Formula, Space group, Case, Method, Remark, Result
NOF₃, R3m, -, r2SCAN+rVV10, -, formation energy -0.59 eV per atom
Cs3InBi2, Ibam, -, "full matrix elements in PBEsol, on HSE06's bands", -, hole mobility from full matrix elements 10 cm²/(V s)
CaCoO₃, Pnma, (121)-oriented surface, r²SCAN, -, surface energy 0.85 J/m²
Os₃GaAlGe₃, P-4, (110)-oriented surface, r²SCAN, may be polar, surface energy 2.07 J/m²
SiI₂, R-3m, -, DD-r2SCANH with spin-orbit coupling, -, excess of the least direct gap over the band gap by DD-r2SCANH 0.06 eV
Ag₂CrF₆, P321, -, r²SCAN, -, density 4.92 g/cm³; energy above competing phases -14 meV/atom; cohesive energy 3.72 eV/atom
La₄Rh₆O₁₉, I23, -, r²SCAN, -, density 6.80 g/cm³; energy above competing phases 10 meV/atom; cohesive energy 5.44 eV/atom; states at Fermi level 0.28 per eV per atom
Li₅Cu₂Ge₂, P-3m1, spin-orbit: if heavy, r²SCAN, -, "resistivity at 300 K of a square wire 8 nm wide in r2SCAN, with any correction for spin-orbit coupling 19.8 μΩ cm"